Calculated properties

crystal & symmetry & case & functional & remark & result \\
\hline
Hf-site Zr in free-standing 1T-HfS₂ single layer & - & - & rev-vdW-DF2 & not checked against measurements & formation energy when neutral (from hcp Zr and hcp Hf) 0.02 eV \\
one Au atom on free-standing monolayer 1H-WSe2 with two neighbouring empty Se columns & - & at the transition state for passing through & r²SCAN+rVV10 & - & distance from the sheet's mid-plane 0.00 Å; Bader charge of Au -0.81 e; Hirshfeld moment of Au 0.10 μB; net spin moment 1 μB; shortest Au-W distance 2.45 Å; deformation energy of the sheet 3.27 eV \\
an O vacancy near the interface of Al2O3 on As-terminated In0.5Ga0.5As(001) & - & 1.8 Å into the amorphous Al2O3 from interface 1, the upper As-terminated (001) face of In0.5Ga0.5As against Al2O3, total charge +1, reaction: H in the O vacancy → the vacancy + H on a nearby anion & r2SCAN meta-GGA & one path at one site in one model; an end point may not be fully relaxed; more than one step, with one saddle converged; the path dips below its end; not checked against measurements & reverse barrier 0.46 eV \\
H interstitial in 5:1:3 (In:Ga:Zn) amorphous In-Ga-Zn oxide & - & - & HSE06 (relaxed in HSE06) & a learned potential made the glass; not checked against measurements & standard deviation over sites of the lowest single-hop barrier (charge +1, the proton moves to another O) 0.26 eV \\
ionizing electron–CF₂CFCF₂ collision in the gas phase that yields the C₂F₃ cation, a neutral CF₂ fragment and 2 free electrons & - & parent molecule: pentafluoroallyl radical & CCSD(T)//ωB97X-D3(BJ) & not checked against measurements; a ground state's spin is unsure & thermochemical threshold energy at 0 K 13.26 eV \\
monoclinic HfO₂ & #14 & S–H complex (S_O–Hᵢ), charge -1, at a 3-fold site of O, C1 symmetry, local vibrational mode: the 3rd highest of 3 & r2SCAN meta-GGA & - & isotope shift of the harmonic wavenumber (¹⁸O in place of ¹⁶O at an O 2.28 Å from the defect's H) -3.3 cm-1 \\
low-density a-InGaZnO₄ model with ρ = 5.53 g·cm⁻³ & - & In atom (bonded to 5 O and 1 H; to 6 O without the defect; 1.97 Å from the defect) at an O vacancy holding one H (charge -1; as H on metal; the missing O was bonded to 3 In and 1 Zn; nearest metals In at 1.7 Å, Zn at 2.0 Å, In at 2.5 Å, In at 2.7 Å and In at 2.8 Å) & LAK on r²SCAN geometries & such values missed their lab check, which had only other elements; a learned potential made the glass; it may ionize in a larger cell; metals trap two of the electrons, and in HSE06 such forms are almost never as stable as charge +1 & quadrupole coupling C_Q of ¹¹⁵In -163 MHz \\
the reaction C2H4* → CH2CH* + H* on Al/Sc-terminated Al3Sc(111) precovered with 13.8 N per nm² & - & 1.16 nm² cell & harmonic transition-state theory on r²SCAN+rVV10//rev-vdW-DF2 & the same calculation in rev-vdW-DF2 missed its lab check on clean surfaces' barriers; the layer has a lower arrangement that the search missed; the barrier may be too high, as the path starts above the reactants' lowest state; the surface itself rearranges; counts from the reactant's rearranged layer; the top may be too high, as its layer is in a higher form than the reactant's; the layer is metastable & log10 of the reaction probability per collision from the gas (300 °C, if the layer doesn't block it) -3.7 \\
antipolar Pbca phase of Hf₀.₅Zr₀.₅O₂ with 6.25% Ce substitution on the cation sublattice & - & epitaxial constraint: polar phase (111), biaxial strain -2%, orientation of lowest energy for this phase, 1 SQS, Hf₁₅Zr₁₅Ce₂O₆₄ & DFT-LDA & not checked against measurements & shortest edge of the pseudocubic cell 4.972 Å; middle edge of the pseudocubic cell 5.005 Å; longest edge of the pseudocubic cell 5.168 Å \\
wurtzite ZnO with Be on 25% of the cation sites & - & (0001) film at +1% biaxial strain, one quasi-random Zn36Be12O48 cell, single domain & r²SCAN+rVV10 & - & clamped-ion piezoelectric constant e33 -0.61 C/m²; internal-strain part of the piezoelectric constant e33 1.95 C/m²; clamped-ion elastic constant C33 337 GPa \\
an isolated pair of neutral Al and Cu atoms & - & lowest electronic state found, head-on collision, by centre-of-mass energy & scalar-relativistic PBE0 & not checked against measurements & distance of closest approach (at 1 eV) 1.693 Å; distance of closest approach (at 3 eV) 1.582 Å; distance of closest approach (at 10 eV) 1.369 Å; distance of closest approach (at 30 eV) 1.126 Å; distance of closest approach (at 100 eV) 0.878 Å; distance of closest approach (at 300 eV) 0.670 Å \\
amorphous In-Ga-Zn oxide (In:Ga:Zn = 1:2:1) & - & Ga atom (neighbours O at 1.87, 1.88, 1.89, 1.94 and 2.11 Å; nearest metal Ga at 2.92 Å; 3.05 Å from the defect) at interstitial H (charge 0; as H on metal; nearest metals Ga at 1.7 Å, Ga at 2.7 Å, In at 2.9 Å, Ga at 3.0 Å and Ga at 3.1 Å) & r2SCAN meta-GGA & a learned potential made the glass; this form is never the stable one in HSE06 & net s spin on the atom (in its PAW sphere) 0.000 electrons; net p spin on the atom (in its PAW sphere) -0.001 electrons; net d spin on the atom (in its PAW sphere) 0.000 electrons \\